Calculated properties

According to r2SCAN+rVV10, O adatom on clean anatase-TiO<sub>2</sub>(101), single-adatom limit has a distance to the nearest O atom (at its lowest site) of 1.44 Å, a height above the clean surface's outermost atom (at its lowest site) of 0.09 Å, a Bader charge (at its lowest site) of -0.54 e and a magnitude of its Hirshfeld spin moment (at its lowest site) of 0.00 μB.

According to ωB97M-V/SMD//B3LYP-D4, the reaction NH<sub>2</sub>OH + GeH(OH)<sub>2</sub>(GeH<sub>3</sub>) → GeH(OH)<sub>2</sub>(ONH<sub>2</sub>) + GeH<sub>4</sub> in aqueous solution (undissociated molecules at 1 mol/L in pure water, no explicit solvent) (remark: checked against only a few measurements) has a Gibbs energy of reaction at 25 °C of -9.8 kJ/mol and an electronic energy of reaction of -3.0 kJ/mol.